First-principles data

MnFeAs (space group P-62m), +2% biaxial strain in the (0001) plane; PBEsol; DOS near E$_F$ (about ±0.2 eV): 0.603 states/eV per atom; spin polarization near E$_F$: -57.14 %; maximum site-projected spin moment: 2.941 Bohr magnetons; vs observed: unstrained MnFeAs (Cu2Sb type, P4/nmm): ordered moment 3.6 μB (for Mn, M(II) site, mainly Mn)
A15 Nb3Al (space group Pm-3n), +1% biaxial strain in the (110) plane; PBEsol; DOS near E$_F$ (about ±0.2 eV): 1.348 states/eV per atom; average in-plane stress (σ$_{xx}$ + σ$_{yy}$)/2 (tensile > 0): 0.861 GPa
Ga3AlAsSb3 (space group P3m1), +2% biaxial strain in the (10-10) plane, other dimensions held; PBE; DOS near E$_F$ (about ±0.2 eV): 0.041 states/eV per atom; strain energy per atom: 7.812 meV per atom; average in-plane stress (σ$_{xx}$ + σ$_{yy}$)/2 (tensile > 0): 2.185 GPa
indium(II) sulfide (space group Fm-3m, #225); r2SCAN; DOS near E$_F$ (about ±0.2 eV): 0.469 states/eV per atom; average Fermi velocity: 7.924 10⁵ m/s; modulus of rigidity (Hill average): 12.05 GPa; isotropic Young's modulus in the Voigt–Reuss–Hill (VRH) scheme: 34.09 GPa; stiffness matrix element C11: 74.57 GPa; stiffness matrix element C12: 62.11 GPa
PtAgCuAl (space group Pmmm), +1% uniaxial strain along [010]; LDA; DOS near E$_F$ (about ±0.2 eV): 0.364 states/eV per atom; average Fermi velocity: 7.257 10⁵ m/s
TiNbGa2 (space group Pmmm), -2.25% biaxial strain in the (001) plane, other dimensions held; PBE; DOS near E$_F$ (about ±0.2 eV): 0.490 states/eV per atom; average Fermi velocity: 4.829 10⁵ m/s; strain energy per atom: 16.49 meV per atom; average in-plane stress (σ$_{xx}$ + σ$_{yy}$)/2 (tensile > 0): -7.737 GPa
lithium osmate (space group R-3c, #167), (0001) biaxial strain, ε = +1.5%; LDA; DOS near E$_F$ (about ±0.2 eV): 0.520 states/eV per atom
Ga$_3$As$_2$Sb (space group P3m1, #156), lattice parameters set to In$_3$As$_2$Sb values; PW91 (remark: doubtful); DOS near E$_F$ (about ±0.2 eV): 0.061 states/eV per atom
Cu$_3$Se$_2$ (space group P-42$_1$m, #113); PBE; DOS near E$_F$ (about ±0.2 eV): 0.841 states/eV per atom
Ir2Cu (space group I4/mcm), on the lattice of Al2Cu; rev-vdW-DF2; DOS near E$_F$ (about ±0.2 eV): 1.670 states/eV per atom
Nb$_2$CN (space group P4/mmm, #123), +1% biaxial (001) strain at constant perpendicular cell length; PBEsol; DOS near E$_F$ (about ±0.2 eV): 0.438 states/eV per atom; average Fermi velocity: 7.949 10⁵ m/s; average in-plane stress (σ$_{xx}$ + σ$_{yy}$)/2 (tensile > 0): 7.749 GPa
gold diantimonide (space group Fm-3m, #225); BLYP; DOS near E$_F$ (about ±0.2 eV): 0.338 states/eV per atom; average Fermi velocity: 10.76 10⁵ m/s
ZrTaB$_2$ (space group P4/mmm, #123), lattice parameters set to ZrTaC$_2$ values; r2SCAN; DOS near E$_F$ (about ±0.2 eV): 0.273 states/eV per atom; average Fermi velocity: 8.703 10⁵ m/s
NbSn$_2$S$_6$ (space group P-3m1, #164), P = 6 GPa; LDA; DOS near E$_F$ (about ±0.2 eV): 0.258 states/eV per atom
RhCo (space group Pm-3m, #221); PBEsol; DOS near E$_F$ (about ±0.2 eV): 1.556 states/eV per atom; average Fermi velocity: 2.880 10⁵ m/s; spin polarization near E$_F$: -71.26 %; maximum site-projected spin moment: 2.071 Bohr magnetons
RbCuTaN$_2$ (space group P-4m2, #115); PBE; DOS near E$_F$ (about ±0.2 eV): 0.609 states/eV per atom